{"formula": "Tl3Mn2Br2Cl5", "sg": "I4/mmm", "xc": "r2SCAN+U+rVV10", "magnetic moment [μB/atom]": 0.00}
{"formula": "monoclinic Zr2FeP", "sg": "P21/m, monoclinic", "xc": "r2SCAN", "magnetic moment [μB/atom]": 0.00}